{"compound": "silicon (111) surface strained by −2.5% with hydrogen on two-thirds of its sites and fluorine on the rest", "method": "PBEsol", "grafting energy [eV per site]": -0.276}